| formula | symmetry | case | theory | remark | result |
|---|---|---|---|---|---|
| TiCoNi2Al2 | Cmmm | - | r²SCAN | - | lattice constant a 4.077 Å; lattice constant b 12.41 Å; unit-cell edge length c 2.875 Å; mass per unit volume 6.349 g/cm3; mean nearest-neighbor separation 2.494 Å; smallest interatomic separation 2.494 Å |
| Ca2LiNTe | P4/mmm | neutral lithium vacancy (V_Li), simulation box of 30 atoms | GGA-PBEsol | doubtful | total spin moment per cell 0.111 Bohr magnetons; highest spin moment of any atom 0.028 Bohr magnetons |
| La4Rh3 | I-43d | neutral La-on-Rh antisite, 28-atom cell, La-rich | GGA-PBEsol | - | ΔEf 1.14 eV |
| N11OSc6Y6 | C2 | middle one of the dopant pairs | r²SCAN | - | lattice constant a 10.55 Å; lattice constant b 14.06 Å; unit-cell edge length c 9.422 Å; shortest O···O pair distance d_min 4.549 Å |
| Sc8GeAs5 | I-4 | Sb substituting for As (site 1 of 2), 1 in 10 | SCAN+rVV10 | doubtful: it includes the strain energy of another functional's geometry | ΔE_sub 1.06 eV |
| K2TlVSe4 | I-42m | (001) surface, 11.4 Å film | HSE06 | - | electron affinity 4.02 eV |
| AuGaSc | P-6m2 | neutral scandium vacancy (V_Sc) (site 1 of 2), 36-atom supercell, referenced to the pure elements | GGA-PBEsol | doubtful | ΔEf 2.77 eV |
| Ni2PtSn4 (0001) surface | R-3m | 8.9 Å thick film | r²SCAN+rVV10 | doubtful: it includes the strain energy of another functional's geometry | surface energy per unit area 1.14 J m⁻² |
| CN4Nb2Ti3 | C2/m | hafnium at the titanium position (Hf_Ti) (next to 2 C and 4 N), with 11.1% hafnium | r²SCAN | - | density of states N(E) averaged over approximately EF ± 0.4 eV 0.381 states/eV per atom |
| CoHfRuZr | F-43m | - | PET-OMat-S (machine-learned potential) | - | bulk modulus B 164 GPa |
| InSn3Te4 | P4/mmm | Pb substituting for Sn (site 1 of 2), 1 in 12 | r²SCAN | - | lattice constant a 4.480 Å; unit-cell edge length c 12.76 Å; ⟨dNN⟩ (dopant site, 6-fold coordination) 3.218 Å; volume change per atom 0.533 % |
| CuPdRhTi | Pmmm | neutral titanium vacancy (V_Ti), 32-atom supercell, referenced to the pure elements | SOGGA11 | doubtful: it includes the strain energy of another functional's geometry | ΔEf 2.59 eV |